Q: What does TASK give for Hf2S4Se6Sn3 [No. 156] (biaxial ε∥ = -1.5%, (0001) plane)?
A: The electron effective mass is 0.51 m_e.

Q: What does mBEEF give for XeF2 (xenon(II) fluoride) [No. 139] (uniaxially strained by +1.5% along [001])?
A: The electron effective mass is 1.86 m_e.

Q: What does r2SCAN+D3(BJ) give for N (elemental nitrogen) [No. 2] (uniaxially strained by -1.5% along [010])?
A: The electron effective mass is 1.31 m_e.

Q: What does rev-vdW-DF2 give for MoSe6W2 [No. 187] (under an applied pressure of 1.5 GPa)?
A: The electron effective mass is 0.52 m_e.

Q: What does sX-LDA give for AlCd2LiSe4 [No. 82]?
A: The electron effective mass is 0.18 m_e.

Task: estimate the HISS result for C2N2S2Se [No. 62] (biaxial ε∥ = +3.6%, (001) plane).
Answer: electron effective mass 0.82 m_e

Task: estimate the SCAN result for MgHg2ZnTe4 [Pmm2].
Answer: electron effective mass 0.04 m_e

Task: estimate the rev-vdW-DF2 result for HfSe10Sn4 [No. 164] (biaxial ε∥ = +0.75%, (0001) plane).
Answer: electron effective mass 0.38 m_e

Task: estimate the DFT (LDA) result for CdLi2STe [No. 156].
Answer: electron effective mass 0.15 m_e

Task: estimate the DFT-PBEsol result for Ca2LaNaSe4 [Cmmm] (on the lattice of Ca2LaAgSe4).
Answer: electron effective mass 0.43 m_e

Task: estimate the DFT-r2SCAN result for ordered Ti0.5Zr0.5O2 [No. 12] (uniaxially strained by -3% along [001]) (remark: doubtful).
Answer: electron effective mass 2.02 m_e

Task: estimate the DFT-r2SCAN result for AlCuMg2S4 [No. 121] (lattice parameters set to Mg2CuAlSe4 values).
Answer: electron effective mass 0.24 m_e